Computed values

According to PBEsol with a finer k-mesh on r2SCAN+rVV10 geometries, an orthorhombic (Pca2_1) Hf0.5Zr0.5O2(001) ferroelectric capacitor with N-terminated TiN(111) electrodes at zero bias (8 cation planes thick, ordered alloy, rock-salt TiN strained to fit the film, abrupt single-domain model, polarization counted from cubic fluorite, with 1/2 O removed for each outermost cation at its top interface) (remark: not checked against measurements; an electrode reconstructed) has a Eup − E_down per unit area of 0.20 J m⁻².